Simulation summary

the reaction CoCp(CO)2* → Co(cyclo[CCHCHCHCH])(CO)2* + H* on Co/Si-terminated CoSi2(110) by RPBE//rev-vdW-DF2 (remark: this method puts whole depositions too far uphill) -> reaction energy with each species adsorbed separately -0.35 eV
fluorinated (10-10) facet of wurtzite-phase ZnO carrying 11.9 F per square nanometre, ligand transfer F* + SiHCl3 → Cl* + SiHFCl2, which hands Cl to a top Zn atom (originally bonded to 4 F and 1 O), surface unit cell of 1.34 nm² by rev-vdW-DF2//r2SCAN+rVV10 (remark: not checked against measurements; the ligand ends on another atom; the surface is metastable, as it has a lower form) -> ΔEr from the lowest-energy bound state found to the separated products 0.37 eV
dissociation of Ni(CH3CH(CH2)NCHCHNCH(CH3)CH3)* into Ni* and CH3CH(CH2)NCHCHNCH(CH3)CH3* on Al-terminated NiAl(100) by RPBE//rev-vdW-DF2 (remark: this method puts whole depositions too far uphill) -> reaction energy with each species adsorbed separately -0.42 eV
the reaction Al(CH3)2ClI* + ZrI3* → Zr(CH3)I3* + Al(CH3)ClI* on Al-terminated D023-ZrAl3(110) by optB88-vdW//rev-vdW-DF2 (remark: this method puts whole depositions too far uphill) -> reaction energy with each species adsorbed separately -0.60 eV
dissociation of adsorbed CH2NCH into adsorbed CH2 and HCN on the Al-terminated Ni2Al3(10-11) surface by optB88-vdW//rev-vdW-DF2 (remark: not checked against measurements) -> reaction energy with each species adsorbed separately -0.92 eV
reaction Ta((CH3)3CN)(N(CH3)2)2(NH2)* → Ta((CH3)3CN)(N(CH3)2)2(NH)* + H* on N-terminated ε-TaN(10-11) by RPBE//rev-vdW-DF2 (remark: this method puts whole depositions too far uphill) -> reaction energy with each species adsorbed separately -0.82 eV
reaction Rh(Cp)* → Rh(cyclo[CCHCHCHCH])* + H* on Al/Rh-terminated RhAl(110) precovered with 4.9 AlCl per nm², 1.01 nm² surface supercell by rev-vdW-DF2 (remark: this method puts whole depositions too far uphill; an adsorbed state may be short-lived) -> reaction energy with each species adsorbed separately 0.82 eV
the reaction Si3H8* → SiH3SiH2SiH2* + H* on Si-terminated NiSi2(111) precovered with 8.7 Cl per nm², 1.15 nm² cell by optB88-vdW//rev-vdW-DF2 (remark: not checked against measurements; the surface itself rearranges; the layer rearranges into a higher form than its reference, and a lower one may exist) -> reaction energy with each species adsorbed separately 0.81 eV
MoI4* + SiCl3* → MoI3* + SiCl3I* on Mo5Si3(110) (Si termination) by r2SCAN+rVV10//rev-vdW-DF2 (remark: this method puts whole depositions too far uphill) -> reaction energy with each species adsorbed separately -0.62 eV
reaction Ru(chd)(CO)* → Ru(chd)* + CO* on Al/Ru-terminated RuAl(110), chd: 1,3-cyclohexadiene by RPBE//rev-vdW-DF2 (remark: this method puts whole depositions too far uphill) -> reaction energy with each species adsorbed separately -0.42 eV
reaction Hf(cyclo[CCHCHCHCH])Cl* → Hf(cyclo[CCHCHCHCH])* + Cl* on Hf/N-terminated HfN(100) by rev-vdW-DF2 (remark: this method puts whole depositions too far uphill) -> reaction energy with each species adsorbed separately 0.95 eV
hydrogen loss from adsorbed CH3CN (CH3CN* → CH2CN* + H*) on the Ni/Si-terminated NiSi(010) slab with bulk axes b < a < c by RPBE//rev-vdW-DF2 (remark: not checked against measurements) -> reaction energy with each species adsorbed separately 0.44 eV